We ran r²SCAN+rVV10 on Cs3BaSr2Cl9 in P-3m1 and found that its nearest neighbours (Sr–Cl) is 2.80 Å, its nearest neighbours (Ba–Cl) is 2.98 Å and its nearest neighbours (Cs–Cl) is 3.72 Å. When Ba2CeTiO6 in C2/m is calculated with r²SCAN, the calculated band gap is 2.47 eV. We ran r²SCAN on Mg3Ni2Rh in P-3m1 and found that its nearest neighbours (Mg–Ni) is 2.59 Å and its nearest neighbours (Mg–Rh) is 2.63 Å. We ran HSE06 on RbIn₂TaBr₈ in No. 10 and found that its calculated least direct gap is 0.99 eV, its calculated band gap with spin-orbit coupling is 0.86 eV and its calculated least direct gap with spin-orbit coupling is 0.94 eV.